DFT results

| Compound | Symmetry | Method | Shear modulus [GPa] | Young's modulus [GPa] |
|---|---|---|---|---|
| TaVRe | I4mm | DFT (r2SCAN) | 125 | 323 |
| K4Re2OCl10 | I4/mmm | DFT (r2SCAN) | 10 | 24 |
| Gd2MgGeO6 | P21/c | DFT (r2SCAN) | 96 | 244 |
| Pd3Zn2Al | P4/mmm | DFT (r2SCAN) | 37 | 103 |
| magnesium hexafluorozirconate | R-3 | DFT (r2SCAN) | 23 | 39 |
| CaAgAs | P-62m | r²SCAN+rVV10 | 43 | 106 |
| Li2B2S5 | Cmcm | DFT (r2SCAN) | 9.4 | 25 |
| Ag3Au2In5Se10 | P1 | r²SCAN+rVV10 | 10.8 | 29.6 |
| half-Heusler HfPdSn | - | DFT (r2SCAN) | 65 | 167 |
| ZrTi4N4 | I4/m | DFT (r2SCAN) | 139 | 351 |
| cobalt monoboride | Cmcm | DFT (r2SCAN) | 164.2 | 420 |
| hafnium silicon selenide | P4/nmm | DFT (r2SCAN) | 44 | 103 |
| LaPtAu | Imma | r²SCAN+rVV10 | 40 | 109 |
| Gd2Rh6B | Fm-3m | DFT (r2SCAN) | 79 | 207 |
| Pt2HfGa | P63/mmc | DFT (r2SCAN) | 74.1 | 198 |
| CsRbBe2V2O8 | P-3m1 | r²SCAN+rVV10 | 23 | 61 |